First-principles data

Task: estimate the r2SCAN+SOC result for tetragonal CrPt<sub>12</sub>Sn<sub>3</sub> (space group P4/mmm).
Answer: anisotropy constant K 1.89 MJ/m³, magnetic anisotropy energy (MAE) 3.0 meV per magnetic atom and spin part of the magnetisation 0.15 T

Q: What does r²SCAN give for hexagonal Y<sub>3</sub>PtGa<sub>3</sub>Ge<sub>2</sub> (space group P-62m)?
A: The average interband ε₂ between 800 and 2500 nm is 19.

Task: estimate the r2SCAN+U+rVV10 result for trigonal SrPbMnBr<sub>6</sub> (space group P-31c).
Answer: Mn–Br nearest-neighbor distance 2.70 Å, Sr–Br nearest-neighbor distance 3.02 Å and Pb–Br nearest-neighbor distance 3.03 Å

Task: estimate the r2SCAN shifted to the HSE06 gap result for triclinic Sm<sub>2</sub>Mn<sub>3</sub>Sb<sub>4</sub>S<sub>12</sub> (space group P-1) (remark: 4f levels left out).
Answer: calculated excess of the optical onset over the energy gap 0.37 eV, direct-transition absorption onset at α = 10 × 10⁴ cm⁻¹ 2.55 eV, direct optical absorption coefficient α at λ = 589 nm 1.3 per μm and maximum theoretical PV efficiency for a 0.5-micrometer-thick absorber (direct absorption only) 16.4 %

Q: What does r²SCAN give for monoclinic Y<sub>2</sub>Br<sub>3</sub> (space group C2/m)?
A: The r2SCAN band gap without spin-orbit coupling is 0.84 eV.

Task: estimate the r²SCAN result for tetragonal Sr<sub>2</sub>Pt<sub>3</sub>AuGa<sub>4</sub> (space group P-4m2) (remark: metallic, and in good metals electrons carry most of the heat).
Answer: bulk/shear modulus ratio 4.72, longitudinal elastic wave velocity (v<sub>l</sub>) 3.55 km/s, transverse speed of sound 1.44 km/s, Debye-averaged speed of sound 1.63 km/s, T<sub>Debye</sub> 179 K and minimal lattice thermal conductivity (k<sub>min</sub>) 0.48 W/(m·K)

Task: estimate the r²SCAN result for monoclinic Ba<sub>8</sub>ZnIn<sub>2</sub> (space group C2/m).
Answer: stiffness coefficient c<sub>46</sub> 0.7 GPa

Task: estimate the r2SCAN+rVV10 result for C7H8N2O4 (space group P-1).
Answer: ΔE<sub>f</sub> -0.45 eV atom⁻¹

Task: estimate the HSE06 result for Y2NiB4O10 (space group P21/c).
Answer: largest absolute integrated magnetization in any Ni atomic sphere 1.69 μB

Q: What does r²SCAN give for tetragonal CaPtAuAl<sub>2</sub> (space group P4/nmm)?
A: The stiffness coefficient c<sub>11</sub> is 128 GPa, the stiffness coefficient c<sub>12</sub> is 71.2 GPa, the stiffness coefficient c<sub>13</sub> is 99.0 GPa, the stiffness coefficient c<sub>33</sub> is 133 GPa, the stiffness coefficient c<sub>44</sub> is 28.2 GPa and the stiffness coefficient c<sub>66</sub> is 18.9 GPa.

Task: estimate the r²SCAN result for Y2PdGe (space group Amm2).
Answer: B<sub>0</sub> 86 GPa

Task: estimate the r²SCAN result for Ba(BrO3)2 (space group C2/c).
Answer: stiffness coefficient c<sub>46</sub> -3.7 GPa

Task: estimate the r²SCAN result for Sr2PtSi3 (space group Fmmm).
Answer: 400–700 nm absorption cross section per volume of a sphere in water in the small-particle limit 13 μm²/μm³ and 700–1350 nm absorption cross section per volume of a sphere in water in the small-particle limit 8.1 μm²/μm³

Task: estimate the r2SCAN+rVV10 result for Hg2GeSe (space group Pmn21).
Answer: interband imaginary permittivity ε″ at 0.5 eV 15, interband imaginary permittivity ε″ at 0.75 eV 43, interband imaginary permittivity ε″ at 1 eV 34, interband imaginary permittivity ε″ at 1.25 eV 16, interband imaginary permittivity ε″ at 1.5 eV 15 and interband imaginary permittivity ε″ at 2 eV 21

Q: What does r²SCAN give for orthorhombic YIrGa<sub>2</sub> (space group Cmcm)?
A: The stiffness coefficient c<sub>44</sub> is 56.6 GPa, the stiffness coefficient c<sub>55</sub> is 79.5 GPa and the stiffness coefficient c<sub>66</sub> is 15.0 GPa.

Q: What does r2SCAN+rVV10 shifted to the HSE06 gap give for tetragonal C<sub>10</sub>H<sub>6</sub>Cl<sub>6</sub>CoN<sub>2</sub> (space group P-4b2)?
A: The RI at 589 nm (polarization ⊥ c) is 1.88 and the c-axis refractive index at 589 nm is 1.66.